K2CdSnS4 (space group I-4) was studied in DFT-r2SCAN, where its V/N equals 29 Å3/atom. Substitutional hydrogen on the oxygen site (site 1 of 3) in thortveitite-type calcium pyroarsenate (space group C2/m) (sublattice concentration 1/21) was studied in DFT-r2SCAN, where its total spin magnetic moment of the cell equals 1 Bohr magnetons and its maximum atom-resolved spin moment equals 0.085 Bohr magnetons. A (001)-oriented surface of Ti2Au (space group I4/mmm) (16.7 Å thick layer) was studied in DFT-r2SCAN, where its calculated energy gap equals 0.0 eV. Within MACE-MPA-0 (machine-learned potential), a neutral Se-on-Te antisite (site 1 of 2) in Sc6Si2Te3Se (space group P-1) (36-atom cell, from the pure elements) is found to have an energy of formation of -0.8 eV. Within DFT-r2SCAN, substitutional arsenic on the selenium site (next to 1 La, 3 Na and 2 Y) in Na2LaYSe4 (space group P2/m) (sublattice concentration 1/16) is found to have a total spin magnetic moment of the cell of 1 Bohr magnetons and a maximum atom-resolved spin moment of 0.531 Bohr magnetons. A two-dimensional crystal of 16H polytype of cadmium(II) iodide (space group P6_3mc) (layer number N = 1) was studied in HLE16, where its conduction band minimum below the vacuum level equals 4.7 eV. HfGaAl (space group P4/nmm) was studied in DFT-r2SCAN, where its ΔE_f equals -0.5 eV per atom. Within DFT-r2SCAN, FeCo3Pd2 (space group P3m1) is found to have a V/N of 13 Å3/atom.